Simulation summary

We ran DFT (r2SCAN) on a Sb substitutional on As in LaPdAs (space group P6$_3$/mmc) (1 in 8) (remark: doubtful: the average over energy may be far from the value at the Fermi level itself, and can even change the other way) and found that its density of states within about 0.4 eV of the Fermi level is 0.398 states/eV per atom.
We ran hybrid DFT (HSE06) on Hf substituting for Ti (14-fold site) in Ti2Pt2Cu2InAl (space group P-4m2) (1 in 8) and found that its density of states within about 0.4 eV of the Fermi level is 0.268 states/eV per atom.